{"formula": "Ni₂CuAl₃", "sg": "P-3m1", "xc": "TM", "mean atomic volume [Å³ per atom]": 12.0}
{"formula": "ZnPbBiSb", "sg": "Cc", "xc": "PET-MAD-S 1.6 (machine-learned potential)", "mean atomic volume [Å³ per atom]": 34.3}